| Crystal | Space group | Case | Method | Remark | Effective mass of electrons [m₀] |
|---|---|---|---|---|---|
| Cd3S2Se | #146 | - | r2SCAN meta-GGA | - | 0.13 |
| TiGeO4 | F-43m | on the lattice of SiGeO4 | PBE+U | - | 0.74 |
| half-Heusler TaFeSb | - | - | DFT (PBEsol) | - | 0.34 |
| cubic ZrO2 | Fm-3m | - | r2SCAN+SOC | - | 0.85 |
| LaLuAl2O6 | #44 | -1.5% isotropic strain within the (100) plane | DFT (PBE) | - | 0.75 |
| Pb2ZrTiO6 | #160 | biaxially strained by +1% in the (0001) plane, cell otherwise fixed | mBJ | - | 1.79 |
| GaAlP2 | P-4m2 | -0.8% biaxial strain in the (100) plane | DFT-LDA | doubtful | 0.28 |
| LuTaO4 | #115 | - | DFT (PBE) | doubtful | 0.70 |
| Hf2TiS6 | #164 | +1.6% isotropic strain within the (0001) plane | PBE+D3(BJ) | doubtful: the gap is so narrow that the bands may be inverted | 1.05 |
| Cs2Pb2ClBr5 | #42 | -0.8% isotropic strain within the (010) plane | DFT (PBEsol) | - | 0.22 |
| In2GaAl3P6 | #115 | -1% isotropic strain within the (110) plane | DFT (PBE) | doubtful | 0.35 |
| In2NCl | #31 | - | DFT-LDA | - | 0.23 |
| TiSn3O6 | #123 | in the TiPb3O6 lattice | DFT-LDA | doubtful | 0.69 |
| Cd2AlIn3O8 | #166 | biaxially strained by +3.6% in the (0001) plane, cell otherwise fixed | DFT (PBE) | - | 0.15 |
| BiSbTe3 | - | sheet | WC | - | 0.09 |
| CdMg2ZnS3Se | Cm | - | DFT-LDA | - | 0.17 |
| CdZn3O4 | Cm | - | DFT (PBEsol) | doubtful: the gap is so narrow that the bands may be inverted | 0.07 |
| HfSSe | - | nanosheet, biaxially strained in plane by +0.75% | rSCAN | - | 0.44 |
| InAlS3 | P63/mmc | - | AM05 | - | 0.15 |
| Zr2GeSiO8 | #35 | - | DFT (PBE) | - | 0.84 |
| HfGeO4 | #115 | - | DFT (PBE) | - | 0.24 |
| ordered Sn0.75Si0.25O2 | #12 | - | r2SCAN meta-GGA | - | 0.25 |
| matlockite-type BaFI | - | - | PBE+D3 | - | 0.48 |
| Pb2HfTiO6 | #123 | - | DFT (PBEsol) | doubtful | 0.74 |
| In2GaAlS6 | #187 | at p = 2 GPa | DFT (PBEsol) | - | 0.11 |
| LaSi2TaO8 | #119 | - | rSCAN | doubtful | 2.52 |
| Zr2SnSiO8 | #119 | +1% isotropic strain within the (001) plane | DFT (PBEsol) | - | 0.72 |
| Na5LiS6 | #38 | -0.75% isotropic strain within the (001) plane | DFT-LDA | - | 0.35 |
| ordered Ge0.125Si0.875C | #156 | -2.25% strain along the [0001] axis, no transverse cell relaxation | GFN1-xTB (tight binding) | - | 0.54 |
| ordered Mg0.5Zn0.5O | #156 | - | mBJ | - | 0.43 |
| BaPbTi2O6 | #107 | - | GLLB-SC | doubtful | 0.90 |
| paraelectric LiNbO3 | - | - | DFT (PBE) | - | 0.57 |